Q: What does ωB97X-D3(BJ) give for gaseous InCl2(hmds)⁻ (doublet, anion of: (bis(trimethylsilyl)amido)dichloroindium)?
A: The Hirshfeld charge on the In atom is 0.34 e, the Hirshfeld charge on each Cl atom is -0.38 e, the Hirshfeld charge on the bis(trimethylsilyl)amido ligand is -0.59 e, the Hirshfeld spin population on the In atom is 0.66, the Hirshfeld spin population on each Cl atom is 0.09 and the Hirshfeld spin population on the bis(trimethylsilyl)amido ligand is 0.15.